First-principles data

[r²SCAN] Cu8Se3O (F-43m, no. 216): highest zone-centre vibration of the computed cell = 473.5 cm⁻¹
[GGA-PBEsol] AgCu2 (P63/mmc): density = 9.774 g/cm³, mean distance to the nearest neighbour = 2.555 Å, lattice constant a = 2.678 Å, lattice constant c = 12.85 Å, mean distance from the Cu site to its 12 nearest neighbours = 2.642 Å
[r²SCAN] Rb2ZrI6 (Fm-3m, no. 225): volume = 44 Å³/atom
[r²SCAN] In2CS (I-42d) (remark: doubtful): mean electronic relative permittivity = 8.166, long-wavelength refractive index (mean over directions) = 2.858
[GGA-PBEsol] Mg3HgO4 (P-43m, no. 215): electron effective mass = 0.22 m_e
[rSCAN] Mg2Ga (P-62m, no. 189) (remark: doubtful: it includes the strain energy of another functional's geometry): formation energy = -0.2 eV/atom [experiment: Mg2Ga (P-62c): formation enthalpy -35.1 kJ/mol (referred to solid Mg and solid Ga)]
[DFT-LDA] HfWS2Te2 (P-6m2, no. 187): lowest optical phonon at the zone centre (negative if imaginary) = 25.89 cm⁻¹
[GGA-PBEsol] W3VC4 (Pmm2, no. 25): volume = 10 Å³/atom
[r²SCAN] Au3AgZn4 (R-3m, no. 166), applied [0001]–[11-20] shear of +1.12%: density of states within about 0.2 eV of the Fermi level = 0.229 states/eV per atom, energy relative to the unstrained cell = 0.074 meV/atom, shear stress = 0.176 GPa
[TASK] Sb4Se3 (Pnma, no. 62), P = 0.5 GPa: computed band gap = 1.7 eV
[r²SCAN] In3GaAlP5 (Cm, no. 8), P = 2 GPa: static dielectric constant = 11
[HSE] Cs2PdH3Cl (Amm2, no. 38): volume = 26 Å³/atom